Computed values

At the HSE06 level, Lu2PdAg [P4/mmm] (remark: without LO-TO splitting) shows a highest optical phonon frequency at Γ of 122 cm^-1.
At the PBEsol+DMFT level, MnGa [P213] shows a maximum PM-phase persistent d-shell moment of 2.915 μB and a largest equal-time local magnetic moment of any d shell of 3.231 μB.
At the PBEsol level, tantalum pentoxide [Cmmm] (+1.5% shear deformation between [001] and [100]) (remark: without LO-TO splitting) shows a highest optical phonon frequency at Γ of 855 cm^-1.
According to PET-OMAD-S (machine-learned potential), Ir2PtAl4 [R-3m] has an isotropic shear modulus μ (Hill approximation) of 83.94 GPa, an E_VRH of 217.7 GPa, a second-order elastic constant C11 of 309.8 GPa, a second-order elastic constant C12 of 124.9 GPa, a second-order elastic constant C13 of 116.2 GPa and a second-order elastic constant C33 of 274.1 GPa.